Simulation summary

ωB97X-D3(BJ) gives gaseous POF⁺ (doublet, cation of: fluorooxophosphorus) a P-O distance of 1.454 Å, a P-F distance of 1.508 Å and a F-P-O angle of 123 degrees.
ωB97X-D3(BJ) predicts that gaseous P(O)H⁻ (doublet, anion of: hydridooxophosphorus) has a P-O distance of 1.542 Å, a P-H distance of 1.477 Å and a H-P-O angle of 105 degrees.
B3LYP-D4/C-PCM gives the first intermediate in the aqueous cleavage of the P-O bond of PO(OH)2-OPO(OH)2 (a cluster model of phosphosilicate glass) by HF (3 further explicit waters, etchant at 1 mol/L, associative path; at this point: adduct) a P-O distance (bond to the leaving group) of 1.871 Å, a P-F distance (new bond) of 1.679 Å and an angle between the new bond and the bond to the leaving group of 170 degrees.
ωB97X-D3(BJ) predicts that gaseous POF2⁻ (singlet, anion of: difluorooxophosphorus) has a P-O distance of 1.493 Å, a P-F distance (center to ligand) of 1.668 Å, a F-P-F angle of 92 degrees and a F-P-O angle of 105 degrees.
ωB97X-D3(BJ) gives gaseous PO2I⁺ (doublet, cation of: iododioxophosphorus) a P-O distance (center to ligand) of 1.439 Å, a P-I distance of 2.434 Å, a smallest I-P-O angle of 106 degrees, a largest I-P-O angle of 107 degrees and a O-P-O angle of 147 degrees.